Calculations on a sheet of rhombohedral Sb₂SSe₂ [No. 160] (1 layer thick) with TASK (remark: doubtful) yield an ionization potential (IP) of 5.89 eV.
Calculations on the (100) surface of Cu2SiSeTe2 [Cmc21] (12.2 Å film) with DFT (PBEsol) yield an ionization potential (IP) of 4.53 eV.
With SOGGA, we obtain for the (112̄0) surface of trigonal SnLiRbF₆ [No. 149] (film thickness 8.1 Å) an ionization potential (IP) of 6.63 eV.
With TPSS, we obtain for the (110) surface of Pb2CdSeTe2 [C2/m] (8.3 Å film) an ionization potential (IP) of 4.77 eV.